1. the gas-phase dissociative electron attachment e⁻ + As(OH)(OiPr)2 → As(OH)(OiPr) + OiPr⁻: B2GP-PLYP-D3(BJ)//ωB97X-D3(BJ) (remark: not checked against measurements) thermochemical threshold at 0 K 1.72 eV
2. α-cristobalite SiO₂(101) with a single-silanol density of 4.9 nm⁻², band of the C-H stretch of CH bonded to two C and O (one mode per cell) at the reacting site after the step O-HfCl3* + iPrOH → O-HfCl2(OiPr)* + HCl (earlier: HfCl4 binds at O-H and loses Cl as HCl), 1.6 nm² cell: DFT (PBEsol) (remark: not checked against measurements; another conformer than in r2SCAN+rVV10; the product may have lower forms) IR band intensity per simulation cell (electric field along the surface normal) 15 km/mol
3. CaTiO₃ (perovskite, 8 f.u.) with 1 Bi-for-Ca and 1 Na-for-Ca substitutions, lowest arrangement found, stress-free, space group Pm, pseudocubic axes a ≤ b ≤ c, single domain at 0 K and fixed strain: r2SCAN+rVV10 with PBEsol's Born charges and ε∞ (remark: this method missed its lab check; the perovskite cell's tilts and polarity may come from its cation order; the cell is polar, so this may be a frozen ferroelectric's response; r2SCAN+rVV10 overestimates undoped CaTiO3's permittivity) lowest principal value of the static dielectric constant κ 116, second-largest eigenvalue of the total (electronic + ionic) dielectric tensor 305, maximum principal static relative permittivity 330
4. Ge(OH)₃–OGe(OH)₃ + H₃O⁺(aq) (Ge–O acid hydrolysis, GeO₂ cluster model), 2 further explicit waters, etchant at 1 mol/L, an alternative to the lowest path found, associative path: ωB97M-V/SMD//B3LYP-D4 (remark: this method missed its lab check; probably too high, as the hydronium must stay beside the bond) Gibbs energy of activation at 25 °C taken as the largest increase from the reactants or any preceding minimum 51.7 kJ mol⁻¹
5. 4H-SiC in P63mc, S on C's site next to a vacancy of Si, in its lowest form at each charge: HSE06 hybrid DFT (remark: not checked against measurements) lowest principal value of the force dipole tensor at defect charge q = -1, Fermi level at the top of the valence band (positive when it dilates the crystal) 6.4 eV, intermediate principal double-force moment of the defect (elastic dipole, positive = expansive), charge -1, Fermi level at the top of the valence band 10.1 eV, maximum eigenvalue of the elastic dipole tensor P_ij for q = -1 and E_F = E_VBM (positive = expansive) 17.6 eV
6. reaction Ti(N(CH3)2)3(Cp)* → Ti(cyclo[CCHCHCHCH])(N(CH3)2)3* + H* on Si-terminated C54-TiSi2(111) precovered with 17.6 Ti per nm², 1.82 nm² cell: optB88-vdW//rev-vdW-DF2 (remark: the same calculation in rev-vdW-DF2 missed its lab check on clean surfaces' barriers; the program warned about an electronic state; the clean surface was searched harder than the layer; it binds differently on the clean surface) transition-state energy relative to that on the clean surface, both referenced to the gas phase -3.24 eV
7. AlN(101̄0) with 1 ML of NH₂ on Al and 1 ML of H on N (1 ML = one per top-layer atom of that element), intact adsorbed BCl3, coverage 1.08 per nm²: r2SCAN on r2SCAN+rVV10 geometries adsorbate-induced vacuum level shift relative to the adsorbate-free surface 1.53 eV
8. P substituting for Si at the coincidence interface of Pnma NiSi(010) with Ta-terminated WC-type TaN(0001), substituting on the most open Si site, one solute atom per 1.42 nm², matched at 5:19 surface cells, rotated by 7.4°, TaN strained by 3.5% and -3%: r2SCAN meta-GGA (remark: not checked against measurements; an idealized interface, with no sites tried inside the TaN) E_seg relative to a substitutional site in bulk NiSi (negative if bound) -0.01 eV
9. Al(CH₃)₂Cl₂ + TiCl₃ → Ti(CH₃)Cl₃ + Al(CH₃)Cl₂ reaction with all species adsorbed on Al-terminated Al₃Ti(110): harmonic transition-state theory on rev-vdW-DF2 (remark: this method missed its lab check on barriers; the barrier may be too low, as DFT didn't follow the whole path; only an estimate, as no saddle converged) log10 of the forward rate constant in s⁻¹ at 200 °C, per site at unit coverages 4.3, log10 of the forward rate constant in s⁻¹ at 300 °C, per site at unit coverages 5.5, log10 of the forward rate constant in s⁻¹ at 400 °C, per site at unit coverages 6.4, log₁₀(k_−1/s⁻¹), reverse step, per site with θ = 1 for each reacting adsorbate, T = 300 °C 0.9
10. amorphous ternary oxide containing indium and gallium in a mole ratio of 1 to 1, O atom (neighbours Ga at 1.82 Å (which has 4 O), Ga at 1.87 Å (4 O), In at 2.14 Å (5 O); 2.8 Å from the defect) at an O vacancy (charge +1; the missing O was bonded to 1 In and 2 Ga; nearest metals Ga at 1.6 Å, In at 2.1 Å, Ga at 2.8 Å, In at 3.4 Å and Ga at 3.5 Å): HSE06 on r2SCAN geometries (remark: a learned potential made the glass) s-orbital spin population in the atom's PAW sphere 0.006 electrons, p-electron spin moment of the atom within its PAW sphere 0.032 electrons
11. a shorted capacitor of polar (Pca21) Hf0.5Zr0.5O2 (001) between Ta-ended TaC(111) electrodes, 8 cation planes thick, ordered alloy, rock-salt TaC strained to fit the film, abrupt single-domain model, polarization counted from cubic fluorite, polarized from bottom to top, with one O moved from the film's outermost layer into the electrode at the bottom interface, one per 79 Å², neutral cell: r2SCAN+rVV10 (remark: not checked against measurements) shortest vacancy–Zr distance after geometry optimization 2.69 Å, shortest vacancy–Ta distance after geometry optimization 1.99 Å, shortest vacancy–O distance after geometry optimization 2.37 Å, shortest vacancy–Hf distance after geometry optimization 2.15 Å, shortest vacancy–C distance after geometry optimization 2.61 Å, distance of the migrated O to its nearest Ta in the relaxed structure 2.04 Å
12. Ru in P6₃/mmc, substrate-free layer, 1.17 nm thick, parallel to the (101̄0) plane, 10 atomic layers, both faces Ru-terminated and cut 0.78 Å above the next layer, with 8.7 Cl atoms/nm² adsorbed in an ordered layer on the top face, 300 K, current along [0001]: PBEsol on rescaled r2SCAN geometries (remark: not checked against measurements; functionals differ widely on its moments; the adsorbed atoms are so close that they probably repel and overlap) G_ball/W (ΔE_F = -0.2 eV) 14.0 G₀/nm, G_ball/W (ΔE_F = -0.1 eV) 14.1 G₀/nm, G_ball/W (ΔE_F = +0.1 eV) 14.4 G₀/nm, G_ball/W (ΔE_F = +0.2 eV) 16.9 G₀/nm
13. the aqueous oxidation of the Si-Si bond of SiHF2-SiH3 (a cluster model of silicon) by H2O2 with NH3, 3 further explicit waters, etchant at 1 mol/L, its parts already together, multistep oxidation: r2SCAN-D4/SMD//B3LYP-D4 (remark: this method missed its lab check) Gibbs energy of activation at 25 °C taken as the largest increase from the reactants or any preceding minimum 24.0 kJ mol⁻¹, log₁₀(k_TST/s⁻¹) per bond (25 °C, [preassociated etchant] = 1 M) 8.6
14. bare m-HfO₂(1̄11) surface, C atom (in C11H10Co2O5; bonded to 2 C and 2 Co) of the adsorbed product of the step CCTBA → CO* + C11H10Co2O5* (CCTBA dissociates at its Co-C bond), coverage 0.76 per nm²: r2SCAN+rVV10 (remark: the product may have lower forms) shortest C–C bond length 1.34 Å, largest bond length d(C–C) 1.50 Å, minimum C–Co bond length 1.94 Å, length of the longest carbon–cobalt bond 1.99 Å, vertical distance above the highest heavy atom of the adsorbate-free surface 3.2 Å
15. near-interface N_O in an a-Al₂O₃/a-InGaZnO₄ stack, 2.6 Å into the amorphous Al2O3 from interface 2, at a site bonded to 2 Al: HSE06 hybrid DFT (remark: one site in one model; its depth differs with its charge; this method missed its lab check) isotropic N-14 hyperfine coupling constant of the atom with the largest spin density, charge state +2 41.0 MHz
16. organosilicate glass (SiCOH) with one methyl group to three Si (modelled as Si30C10O55H30), reaction Si-O + HBr → Si-Br + H-O of one molecule with one Si-O bond, at one 1.61 Å bond picked as typical, with the attacked Si bonded to 4 O, and the leaving O to 2 Si at an angle of 138° to the bond: r2SCAN+rVV10 (remark: not checked against measurements; the glass is a bond-switching model) energy of the pre-reaction complex relative to the gas-phase molecule and the bare glass -0.44 eV
17. ZrCl* → Zr* + Cl* elementary step on the (110) facet of ZrAl₃ in the D0₂₃ structure (Al termination): harmonic transition-state theory on r2SCAN+rVV10//rev-vdW-DF2 (remark: the same calculation in rev-vdW-DF2 missed its lab check on barriers) log10 k_f(200 °C) in s⁻¹ -1.9, log10 k_f(300 °C) in s⁻¹ 0.6, log10 k_f(400 °C) in s⁻¹ 2.3, log₁₀(k_−1/s⁻¹), reverse step, per site with θ = 1 for each reacting adsorbate, T = 300 °C 7.9
18. free-standing 2H-MoS₂ monolayer with P at the Mo site: r2SCAN+rVV10 stable charge state at midgap Fermi level 0.00 e
19. amorphous In-Ga-Zn-O (In:Ga:Zn = 3:1:1), H atom (neighbours In at 1.74 Å (which has 4 O); nearest O at 2.46 and 2.78 Å; H at 2.26 Å) at an O vacancy holding two H (charge 0; as two H on metals; the missing O was bonded to 1 In and 2 Ga; nearest metals Ga at 2.0 Å, Ga at 2.2 Å, In at 2.7 Å, In at 3.4 Å and In at 3.6 Å): r2SCAN meta-GGA (remark: such values missed their lab check, which had only other elements; a learned potential made the glass) ²H NMR quadrupolar coupling parameter C_Q 0.056 MHz, asymmetry η_Q of the quadrupole coupling tensor 0.12
20. amorphous In-Ga-Zn-O (In:Ga:Zn = 4:2:3), O atom (of those within 4 Å) whose 1s level changes most at an O vacancy (charge +2): LAK ΔSCF on r2SCAN geometries (remark: not checked against measurements; a learned potential made the glass; some sites aren't minima in HSE06; some sites include a lasting rearrangement of the glass) 1σ spread of the O 1s core-level binding-energy shift over 24 sites 0.57 eV
21. the reactant complex of the gas-phase ligand exchange MoH2Cp2 + Al(N(CH3)2)3 → MoH(N(CH3)2)Cp2 + AlH(N(CH3)2)2, singlet: r2SCAN-D4//ωB97X-D3(BJ) (remark: not checked against measurements) ΔH_298 with respect to the isolated reactants -51.3 kJ mol⁻¹
22. amorphous In-Ga-Zn-O (In:Ga:Zn = 2:1:3), O atom (bonded to 1 In, 1 Ga and 2 Zn; to 1 In and 2 Zn without the defect; 2.61 Å from the defect) at interstitial H (charge -1; as H on metal; nearest metals Zn at 1.6 Å, Zn at 1.7 Å, Ga at 2.5 Å, Zn at 2.5 Å and Ga at 3.0 Å): r2SCAN meta-GGA (remark: such values missed their lab check; a learned potential made the glass; usually not the lowest form at this charge) ¹⁷O QCC (C_Q) -2.00 MHz, asymmetry η_Q of the quadrupole coupling tensor 0.89
23. OsAl in Pm3̄m, substrate-free layer, 2.33 nm thick, parallel to the (110) plane, 11 atomic layers, 300 K, current along [001]: PBEsol on rescaled r2SCAN geometries (remark: not checked against measurements) G_ball/W (ΔE_F = -0.2 eV) 35.3 G₀/nm, G_ball/W (ΔE_F = -0.1 eV) 35.2 G₀/nm, G_ball/W (ΔE_F = +0.1 eV) 33.5 G₀/nm, G_ball/W (ΔE_F = +0.2 eV) 30.4 G₀/nm
24. single Si atom adsorbed on Mg(0001): transition-state theory on r2SCAN+rVV10 (remark: this method missed its lab check on barriers) hop frequency per pathway in the easiest direction at 25 °C 4e+10 s⁻¹, hop frequency per pathway in the easiest direction at 100 °C 1.1e+11 s⁻¹
25. amorphous In-Ga-Zn-O (In:Ga:Zn = 1:3:2), Ga atom (neighbours O at 1.84, 1.84 and 1.90 Å; nearest metal Ga at 2.73 Å; 2.52 Å from the defect) with the most spin in its sphere at an O vacancy (charge +1; the missing O was bonded to 3 Ga; nearest metals Ga at 2.1 Å, Ga at 2.5 Å, Ga at 2.6 Å, Zn at 2.7 Å and Ga at 3.5 Å): r2SCAN meta-GGA (remark: a learned potential made the glass; this form is never the stable one in HSE06) s-orbital spin population in the atom's PAW sphere 0.100 electrons, p-electron spin moment of the atom within its PAW sphere 0.100 electrons, l = 2 spin population in the atom's PAW augmentation sphere 0.010 electrons
26. amorphous ternary oxide containing gallium and zinc in a mole ratio of 1 to 2, Zn atom (bonded to 4 O at 1.93 to 2.10 Å), defect-free, quenched sample 5: HSE06 on r2SCAN geometries (remark: such values missed their lab check; a learned potential made the glass) ⁶⁷Zn NQCC (C_Q) 35.7 MHz
27. amorphous In-Ga-Zn oxide (In:Ga:Zn = 1:2:1), Ga atom (with a share of the trapped electrons; neighbours O at 1.85, 1.87 and 1.87 Å; nearest metal Zn at 2.48 Å; 1.28 Å from the defect) at an O vacancy (charge 0; the missing O was bonded to 2 Ga and 2 Zn; nearest metals Ga at 1.3 Å, Zn at 1.8 Å, Zn at 2.0 Å, Ga at 2.4 Å and Ga at 3.2 Å): LAK ΔSCF on r2SCAN geometries (remark: not checked against measurements; a learned potential made the glass; includes a lasting rearrangement of the glass) Ga 2p binding energy relative to the average for gallium in the defect-free film -0.32 eV
28. polar Pca2₁ ZrO₂ with cation-site fractions of 12.5% Sc and 6.25% W, stress-free, one quasi-random Zr26Sc4W2O64 cell, uniform polarization reversal with oxygen crossing the cation planes, through Pbcm: DFT (PBEsol) (remark: not checked against measurements) polarization reversal barrier 145.6 meV per formula unit, total energy change on polarization reversal with the dopant configuration frozen -0.6 meV per formula unit, half of the polarisation reversal 2P_s along the c-axis 70.0 μC cm⁻²
29. amorphous In-Ga-Zn-O (In:Ga:Zn = 2:1:1), O atom (bonded to 1 In, 1 Ga and 1 Zn; 2.27 Å from the defect) at an O vacancy with one H 2.2 Å away (charge -1; as H on metal; the missing O was bonded to 1 In and 2 Ga; the metals nearest to the vacant site are Ga at 1.0 Å, Ga at 1.8 Å, In at 2.7 Å, In at 3.0 Å and Zn at 3.4 Å): r2SCAN meta-GGA (remark: not checked against measurements; a learned potential made the glass; metals trap two of the electrons, and in HSE06 such forms are almost never as stable as charge +1; without the cell's charged background, about 0.2 eV higher per unit of positive charge; with the core hole its sign may differ) initial-state O 1s core-level binding energy shift relative to the O average in the defect-free film -0.01 eV, initial-state contribution to the O 1s binding energy shift, referenced to the same atom with no defect present 0.44 eV
30. wurtzite GaN in P63mc, B on Ga's site next to Sc on Ga's site, charge 0, Cs symmetry, local vibrational mode: the 6th highest of 6, mainly a stretch of N-B, in a phonon gap: r2SCAN meta-GGA (remark: its lab check passed, but had no case like this) change in harmonic wavenumber when the defect's boron-11 atom is replaced by boron-10 10.4 cm⁻¹
31. amorphous ternary oxide containing gallium and zinc in a mole ratio of 1 to 1, O atom (bonded to 2 Ga and 1 Zn; 1.81 Å from the defect) at an O vacancy holding two H (charge +2; as one H on metal and a hydroxyl; the missing O was bonded to 2 Ga and 1 Zn; nearest metals Ga at 1.8 Å, Zn at 2.2 Å, Ga at 2.9 Å, Zn at 3.1 Å and Ga at 3.2 Å): r2SCAN meta-GGA (remark: not checked against measurements; a learned potential made the glass; without the cell's charged background, about 0.2 eV higher per unit of positive charge; with the core hole its sign may differ) initial-state O 1s core-level binding energy shift relative to the O average in the defect-free film 0.96 eV, initial-state contribution to the O 1s binding energy shift, referenced to the same atom with no defect present 0.41 eV
32. clean Si₀.₇₅Ge₀.₂₅(001)-2×1, band of the Si-Si stretch of SiH bonded to two Cl and Si (mixed with the symmetric Si-Cl stretch of Cl bonded to Si; motion of the slab's own bonds; one mode per cell) at the reacting site after the step SiH2Cl2(g) → SiHCl2* + H* (at the two atoms of one dimer (bare Si and bare Si)), 2.4 nm² cell: DFT (PBEsol) (remark: the product may have lower forms) band position (harmonic approximation) 436 cm⁻¹